Calculated properties

## Ba3WInP4 in P212121, orthorhombic
r²SCAN results
formation energy: -0.85 eV/atom